Calculated properties

formula & space group & functional & result \\
\hline
tetragonal Pt3Rh2 & I4/mmm & r2SCAN meta-GGA & average QTAIM charge of Rh 0.22 e; average QTAIM charge of Pt -0.15 e \\
rhombohedral FeO24P6Ta3 & R3 & r2SCAN+U & formation energy per atom -2.71 eV atom⁻¹ \\
CaSn2Te3 & Immm & r2SCAN+rVV10 & ΔE_hull 28 meV/atom; atomization energy per atom 3.58 eV atom⁻¹; ρ 5.69 g/cc; formation energy with SOC -0.790 eV atom⁻¹ \\
LaAsOSe2 & P4/nmm & r2SCAN+rVV10 & ρ 5.83 g/cc \\